Calculated properties

reaction SFCl(g) + e⁻ → SCl(g) + F⁻(g); B2GP-PLYP-D3(BJ)//ωB97X-D3(BJ) (remark: not checked against measurements); thermochemical onset at 0 K: 0.05 eV
gas-phase dissociative ionization e⁻ + InH3(PMe3) → InH3 + PMe3⁺ + 2 e⁻; B2GP-PLYP-D3(BJ)//ωB97X-D3(BJ) (remark: not checked against measurements); thermochemical onset at 0 K: 8.63 eV
the gas-phase ion-pair formation e⁻ + TeHF → TeF⁺ + H⁻ + e⁻; PBE0-D3(BJ)//ωB97X-D3(BJ) (remark: not checked against measurements); thermochemical onset at 0 K: 11.13 eV
dissociative attachment (e + LuO → Lu + O⁻, gas phase); ωB97M-V//ωB97X-D3(BJ) (remark: not checked against measurements; includes a large, rough spin-orbit shift; an atom's spin-orbit lowering may be too small); thermochemical onset at 0 K: 5.03 eV
gas-phase ion-pair formation e⁻ + AlH2(NMe3) → AlH(NMe3)⁺ + H⁻ + e⁻; CCSD(T)//ωB97X-D3(BJ) (remark: not checked against measurements); thermochemical onset at 0 K: 8.07 eV
electron-induced dipolar dissociation of gaseous CH2CN into H⁻ and CHCN⁺, parent molecule: cyanomethyl radical; PBE0-D3(BJ)//ωB97X-D3(BJ) (remark: not checked against measurements); thermochemical onset at 0 K: 14.45 eV
gas-phase dissociative electron attachment e⁻ + SeH(OiPr) → SeH + OiPr⁻; PBE0-D3(BJ)//ωB97X-D3(BJ) (remark: not checked against measurements); thermochemical onset at 0 K: 0.48 eV
dissociative electron capture by gaseous Al(GeH3)Cl2 to form the AlCl2⁻ anion and neutral GeH3; ωB97M-V//ωB97X-D3(BJ) (remark: not checked against measurements); thermochemical onset at 0 K: 0.54 eV
gas-phase dissociative ionization e⁻ + BMe2(NEtMe) → BMe2 + NEtMe⁺ (rearranged) + 2 e⁻; PBE0-D3(BJ)//ωB97X-D3(BJ) (remark: not checked against measurements); thermochemical onset at 0 K: 10.33 eV
the gas-phase dissociative ionization e⁻ + Zn(OtBu) → Zn + OtBu⁺ (rearranged) + 2 e⁻; B2GP-PLYP-D3(BJ)//ωB97X-D3(BJ) (remark: not checked against measurements); thermochemical onset at 0 K: 7.18 eV
the gas-phase dissociative electron attachment e⁻ + GeO(OH)2 → GeO(OH) + OH⁻; CCSD(T)//ωB97X-D3(BJ) (remark: not checked against measurements); thermochemical onset at 0 K: 2.25 eV
electron-induced dipolar dissociation of gaseous SnClBr3 into Cl⁻ and SnBr3⁺; B2GP-PLYP-D3(BJ)//ωB97X-D3(BJ) (remark: not checked against measurements); thermochemical onset at 0 K: 8.13 eV